DFT results

Sr2CuO3 (Immm), Bi substituting for Cu, 1 in 5 by r2SCAN+SOC (remark: doubtful: the average over energy may be far from the value at the Fermi level itself, and can even change the other way) → electronic DOS in a window of about ±0.4 eV centered on the Fermi energy 0.149 states/eV per atom
S1 Sb2 Se2 (R3m) by rVV10 → min. optical phonon freq. at Γ (imag. as negative) 46.15 cm^-1
Sb4 Te7 Y1 (P-3m1), H_i^×, 36-atom host supercell, chemical potentials taken from the elemental phases by optB88-vdW (remark: doubtful: it includes the strain energy of another functional's geometry) → formation energy 0.24 eV
Mo1 N1 (P6_3/mmc), V_Mo^× (site 1 of 2), 32 atoms per supercell by MS2 → electronic DOS in a window of about ±0.4 eV centered on the Fermi energy 0.355 states/eV per atom
Sr2MnGaO5 (Ima2) by PBEsol+DMFT → highest long-lived on-site d-electron moment in the paramagnetic (PM) phase 3.898 Bohr magnetons, largest instantaneous d-electron local moment 3.980 Bohr magnetons
Ag1 Mn1 Se4 Sn1 (Imma), V_Mn^×, 28-atom host supercell, chemical potentials taken from the elemental phases by HSE06 (remark: doubtful: it includes the strain energy of another functional's geometry) → formation energy 3.22 eV
Al1 Mn1 Nb6 (Pm-3), Al_Nb^×, 32 atoms per supercell by r2SCAN (remark: doubtful) → maximum site-projected spin moment 2.922 Bohr magnetons
In1 Mg7 Sn2 (I4/mmm), V_Sn^×, 30-atom host supercell, chemical potentials taken from the elemental phases by HSE06 (remark: doubtful: it includes the strain energy of another functional's geometry) → formation energy 1.97 eV
V2CrCo (P4/mmm) by PBEsol+DMFT → highest long-lived on-site d-electron moment in the paramagnetic (PM) phase 0.467 Bohr magnetons, largest instantaneous d-electron local moment 1.891 Bohr magnetons
Ag1 Al1 Au2 (P4/mmm) by SOGGA (remark: doubtful) → ⟨vF⟩ 9.681 10⁵ m/s
Al1 In3 O8 Zn2 (R-3m), V_O^× (next to 3 In and 1 Zn), 28 atoms per supercell by HSE06 → computed largest eigenvalue gap in the neighborhood of the Fermi level 1.704 eV, computed highest occupied to lowest unoccupied eigenvalue gap 1.704 eV
Al2 Cu1 Mo1 (Cmmm), V_Mo^×, 32-atom host supercell, chemical potentials taken from the elemental phases by MACE-MPA-0 (machine-learned potential) → formation energy 0.99 eV